Simulation summary

## CO2 in Cmce
HSE06 hybrid DFT results
theoretical minimum vertical band gap: 9.049 eV
harmonic average of the effective mass of holes over crystal directions: 2.557 m_e

## sulvanite (Cu$_{3}$VS$_{4}$)
optB88-vdW results
theoretical minimum vertical band gap: 1.401 eV

## scheelite SrWO4 in I41/a, -1.5% uniaxial strain along [110]
PET-OMat-S (machine-learned potential) results
volume: 15.2 Å3/atom

## monoclinic CuGaSTe in Cc
AM05 results
volume: 22.3 Å3/atom